- Ta6VFe (space group Fmmm): optPBE-vdW density of states within about 0.4 eV of the Fermi energy 1.056 states/eV per atom
- Pt4NiGa (space group Cmmm), magnetic ordering: ferromagnetic: PBEsol density of states within about 0.4 eV of the Fermi energy 0.853 states/eV per atom, spin polarisation in the vicinity of the Fermi level -10.41 %, largest local magnetic moment (spin contribution) 0.388 μ_B